The reaction O-H* + HfCp(NMe2)3 → O-Hf(C5H5)(NMe2)2* + HNMe2 (HfCp(NMe2)3 = (cyclopentadienyl)tris(dimethylamido)hafnium) at a full inhibitor layer of butanoic acid (bound by nPrCOOH + OH* → C4H7O2* + H2O; 3.4 per nm²) on a-SiO2 with an OH site density of 4.1 sites/nm² (1.45 nm² cell) was studied in optB88-vdW//r2SCAN+rVV10 (remark: not checked against measurements; one patch of a glass that a learned potential made; the separated products may be too high; the slab has a lower form), where its net reaction energy with reactants and products at infinite separation equals -0.24 eV.